With r2SCAN on HSE06 geometries, we obtain for Si on Hf's site next to W on Hf's site in monoclinic HfO2 in P21/c (charge 0, spin 1, about C1 symmetry, nucleus: O with 1 W at 2.03 Å and 2 Hf at 2.03 to 2.12 Å, 2.03 Å from the atom with the most spin) (remark: in a test radical the isotropic part was over 25% off the all-electron value) a ¹⁷O Fermi contact term of -2.09 MHz and an anisotropic ¹⁷O hyperfine coupling constant b (A∥ = a + 2b) of -2.49 MHz.